PbGe11 in P3m1, no. 156, neutral Ge-site vacancy (site 3 of 11), 48-atom host supercell, Ge-rich regime | PBEsol | formation energy -0.10 eV
RuWN in P4/nmm, no. 129, neutral W-site vacancy, 24 atoms per supercell, pure elements as reference | LDA (remark: doubtful: it includes the strain energy of another functional's geometry) | formation energy -0.34 eV
InGa3Se4 in P3m1, neutral Ga vacancy (site 1 of 3), 32-atom cell, from the pure elements | PBE+D3(BJ) | formation energy 2.46 eV
Al2Ga2P3As in Pmm2, no. 25, neutral Ga antisite on the Al site, 32 atoms per supercell, pure elements as reference | PBE | formation energy 0.38 eV
Zn3CdMg2O6 in R3, no. 146, neutral interstitial Mg, 24 atoms per supercell, pure elements as reference | BLYP (remark: doubtful: it includes the strain energy of another functional's geometry) | formation energy 1.40 eV
C14 Cr2Ta, neutral Cr-site vacancy (site 1 of 2), 36-atom host supercell, Ta-rich regime | PET-OMat-S (machine-learned potential) | formation energy 2.57 eV
ScLiO2 in I41/amd, no. 141, neutral Sc-site vacancy, 32 atoms per supercell, pure elements as reference | PBEsol | formation energy 13.57 eV
Ru3Pt in Imm2, neutral Ru-on-Pt antisite, 36-atom cell, Ru-rich | r2SCAN+rVV10+SOC (remark: doubtful: it includes the strain energy of another functional's geometry) | formation energy -0.19 eV
GaSb in P3m1, no. 156, neutral Sb-site vacancy, 36-atom host supercell, Sb-rich regime | PBE (remark: doubtful: it includes the strain energy of another functional's geometry) | formation energy 2.03 eV
antiferrodistortive TiSrO3, neutral Sr-site vacancy, 40 atoms per supercell, pure elements as reference | MACE-MPA-0 (machine-learned potential) | formation energy 7.70 eV
CdPbSeTe in R3m, no. 160, neutral Pb-site vacancy, 28-atom supercell at -0.5% equibiaxial strain parallel to (0001), pure elements as reservoirs | PBE | formation energy 1.61 eV
Al4CuRu in R-3m, no. 166, neutral Al-site vacancy (4-fold site), 24 atoms per supercell, pure elements as reference | r2SCAN | formation energy 2.58 eV